Relaxed structures from a DFT study of gaseous Cr(C6H6)(CO)2; name: (benzene)dicarbonylchromium

They can include metastable forms and fragments. An ion may have rearranged or come apart. Learned potentials proposed many of the starting structures.

The neutral form of Cr(C6H6)(CO)2 (8 C, 1 Cr, 6 H and 2 O atoms, triplet), relaxed in ωB97X-D3(BJ):
17
pbc="F F F"
Cr -0.756 -0.103 -0.152
C 1.137 -0.957 -0.714
C 1.141 0.369 -1.195
C 0.738 1.43 -0.357
C 0.492 1.179 1.041
C 0.655 -0.124 1.556
C 0.889 -1.207 0.684
H 1.359 -1.789 -1.383
H 1.303 0.555 -2.26
H 0.65 2.444 -0.75
H 0.217 2.005 1.7
H 0.441 -0.317 2.61
H 0.923 -2.228 1.066
C -2.197 1.132 -0.182
O -3.015 1.938 -0.18
C -1.729 -1.668 -0.607
O -2.248 -2.657 -0.876

The cation of Cr(C6H6)(CO)2 (8 C, 1 Cr, 6 H and 2 O atoms, charge +1, quartet), relaxed in ωB97X-D3(BJ):
17
pbc="F F F"
Cr -0.886 -0.12 -0.18
C 1.289 -0.812 -0.798
C 1.172 0.546 -1.133
C 0.787 1.491 -0.151
C 0.625 1.074 1.192
C 0.741 -0.285 1.527
C 1.021 -1.244 0.524
H 1.542 -1.546 -1.568
H 1.336 0.872 -2.164
H 0.684 2.546 -0.415
H 0.366 1.807 1.96
H 0.572 -0.611 2.557
H 1.098 -2.302 0.782
C -2.335 1.07 -0.794
O -3.147 1.774 -1.146
C -2.097 -1.676 -0.118
O -2.769 -2.585 -0.074

The anion of Cr(C6H6)(CO)2 (8 C, 1 Cr, 6 H and 2 O atoms, charge -1, doublet), relaxed in ωB97X-D3(BJ):
17
pbc="F F F"
Cr -0.7 -0.124 0.039
C 1.108 -0.967 -0.678
C 1.023 0.355 -1.184
C 0.708 1.423 -0.307
C 0.6 1.193 1.11
C 0.766 -0.123 1.615
C 1.002 -1.213 0.736
H 1.243 -1.807 -1.363
H 1.067 0.53 -2.262
H 0.536 2.426 -0.705
H 0.35 2.017 1.781
H 0.61 -0.315 2.68
H 1.061 -2.233 1.121
C -2.147 0.955 -0.278
O -3.066 1.645 -0.526
C -1.746 -1.461 -0.651
O -2.416 -2.3 -1.129

The neutral form of Cr(C6H6)(CO) (7 C, 1 Cr, 6 H and 1 O atoms, quintet), relaxed in ωB97X-D3(BJ):
15
pbc="F F F"
Cr -0.518 0.81 0.434
C -0.042 -0.117 -1.59
C -0.952 -0.911 -0.793
C -0.436 -1.465 0.44
C 0.753 -0.997 0.981
C 1.498 0.054 0.323
C 1.147 0.351 -1.048
H -0.334 0.186 -2.599
H -1.874 -1.295 -1.227
H -1.03 -2.198 0.99
H 1.087 -1.365 1.955
H 2.443 0.405 0.739
H 1.783 1.019 -1.635
C -1.484 2.325 1.272
O -2.041 3.198 1.76

The cation of Cr(C6H6)(CO) (7 C, 1 Cr, 6 H and 1 O atoms, charge +1, sextet), relaxed in ωB97X-D3(BJ):
15
pbc="F F F"
Cr -0.672 1.047 0.56
C -0.03 -0.168 -1.603
C -0.826 -1.073 -0.872
C -0.415 -1.499 0.406
C 0.791 -1.02 0.955
C 1.588 -0.116 0.224
C 1.177 0.31 -1.055
H -0.344 0.155 -2.599
H -1.758 -1.451 -1.301
H -1.028 -2.208 0.969
H 1.114 -1.357 1.943
H 2.528 0.248 0.646
H 1.8 1.004 -1.626
C -1.688 2.635 1.437
O -2.237 3.493 1.915

The anion of Cr(C6H6)(CO) (7 C, 1 Cr, 6 H and 1 O atoms, charge -1, quartet), relaxed in ωB97X-D3(BJ):
15
pbc="F F F"
Cr -0.501 0.856 0.512
C -0.113 -0.074 -1.59
C -1.02 -0.856 -0.766
C -0.446 -1.471 0.419
C 0.777 -1.05 0.914
C 1.516 0.019 0.262
C 1.109 0.348 -1.094
H -0.438 0.261 -2.58
H -1.957 -1.23 -1.181
H -1.026 -2.214 0.976
H 1.149 -1.463 1.857
H 2.504 0.307 0.626
H 1.737 1.01 -1.698
C -1.373 2.323 1.396
O -1.916 3.235 1.946
